InNiCo2 (#139); PBE; calculated density 9.194 g/cm³; avg. NN distance rNN 2.615 Å; unit cell dimension a 3.698 Å; c-axis lattice parameter 7.696 Å; mean In-site bond distance (CN = 12) 2.651 Å
Pb2AsVO6 (#123); PBEsol; calculated density 8.938 g/cm³; avg. NN distance rNN 2.100 Å; unit cell dimension a 3.866 Å; c-axis lattice parameter 7.910 Å; mean As-site bond distance (CN = 6) 1.945 Å